At the GGA-PBEsol level, RbNdS2 (R-3m, no. 166) shows a highest spin magnetic moment among all atomic sites of 2.890 Bohr magnetons.
According to r2SCAN+D3(BJ)-ATM+SOC, Zr4PSe5 (C2/m, no. 12) (+1.6% biaxial strain in the (001) plane) has an average DOS within approximately ±0.2 eV of the Fermi level of 0.349 states/eV per atom.
According to PET-OMat-S (machine-learned potential), YbVO4 (I4_1/amd, no. 141) has a shear modulus (VRH average) of 50.15 GPa, a VRH Young's modulus of 134.0 GPa, an elastic constant C11 of 238.9 GPa, an elastic constant C12 of 56.51 GPa, an elastic constant C13 of 87.61 GPa and an elastic constant C33 of 295.9 GPa.
At the HSE level, Cs2NaP (P6_3/mmc, no. 194) (remark: doubtful: it relaxed to a cell whose proportions differ from the given one's by over 8%) shows a ΔE_f of -0.24 eV/atom.
According to r²SCAN, TaVCo2 (P2_1/m, no. 11) (at 12 GPa) has a first-shell Ta bond distance (max.) of 3.371 Å and a ΔV/V_0 of -5.976 %.
At the PET-OMat-S (machine-learned potential) level, Pb3STe2 (Immm, no. 71) (+1.5% biaxial strain in the (010) plane) shows an energy relative to the unstrained structure of 4.882 meV/atom and a half-trace of the in-plane stress tensor (compression negative) of 1.529 GPa.
According to r2SCAN+D3(BJ), MgSn3O4 (I4mm) has a hole effective mass (harmonic mean over directions) of 0.931 m0.
At the revTPSS level, Y6Ga2N (Fm-3m) (remark: doubtful: it includes the strain energy of another functional's geometry) shows a ΔE_f of -0.67 eV/atom.
At the HSE level, KWOsO6 (P312) shows a magnetization M of 0.33 μB per atom.
According to PET-OMat-S (machine-learned potential), Mg2Cd3S3Se2 (R3m, no. 160) has a V/N of 26.4 A^3/atom.
At the HSE03 level, Ni5GaP (P4/mmm) (-1% biaxial strain in the (100) plane) shows a theoretical energy gap of 0.00 eV.
According to r²SCAN, As8O8Te3S (P4/mmm, no. 123) has an average DOS within approximately ±0.4 eV of the Fermi level of 0.101 states/eV per atom.
At the HSE level, La8Al2Sb2SeS3 (C2/m, no. 12) shows a ΔE_f of -1.55 eV/atom.
At the r²SCAN level, PdAl2F5 (P4/mmm, no. 123) shows a crystal density of 3.007 g cm⁻³, an average nearest-neighbour interatomic distance of 2.211 Å, an a-axis lattice constant of 5.787 Å, a c of 4.210 Å and an average of the 10 shortest interatomic distances from the Al site of 2.928 Å.
According to r²SCAN, Ru4IrRhSi2 (P-4m2, no. 115) (on the lattice of Fe4IrRhSi2) has a magnetization M of 0.70 μB per atom.
At the r2SCAN+SOC level, Pd7Sn3 (C2/m, no. 12) (+3% biaxial strain in the (001) plane, other dimensions held) shows an average DOS within approximately ±0.2 eV of the Fermi level of 0.415 states/eV per atom.